Computed values

At the r²SCAN+rVV10 level, Ag₂CuVTe₄ [P4̄2m] shows a bulk modulus divided by modulus of rigidity of 2.25, a longitudinal sound velocity of 2.64 km/s, a transverse sound velocity of 1.39 km/s, a mean sound velocity vm of 1.56 km/s, a Debye temperature θD of 151 K and a κL,min of 0.32 W/mK.